Simulation summary

We ran HSE06 on r2SCAN+rVV10 geometries on a free-standing (001) slab of polar orthorhombic (Pca21) Hf0.5Zr0.5O2 with 6 cation layers (polar axis c, Hf and Zr in alternate planes, at +3% biaxial strain, bare, faces named by its polarization as cut) (remark: not checked against measurements) and found that its parent-crystal energy at the film's strain, referenced to the bulk monoclinic P21/c phase at zero strain is 146.0 meV per cation.